Simulation summary

r2SCAN shifted to the HSE06 gap gives monoclinic Pd2P2O7 (palladium pyrophosphate) (C2/m) a refractive index n (λ → ∞) of 1.93, an electronic part of the relative permittivity (εel) of 3.73, a refractive index at a wavelength of 589 nm of 2.01, a Δn (long-wavelength limit) of 0.350, a birefringence (λ = 589 nm) of 0.422 and a constringence of 13.
r2SCAN+rVV10 shifted to the HSE06 gap predicts that triclinic C24H37AuCl4O10 (P-1) has a refractive index n (λ → ∞) of 1.76, an electronic part of the relative permittivity (εel) of 3.10, a refractive index at a wavelength of 589 nm of 1.81, a Δn (long-wavelength limit) of 0.169, a birefringence (λ = 589 nm) of 0.196 and a threshold energy for direct absorption of 1 per micrometer of 2.57 eV.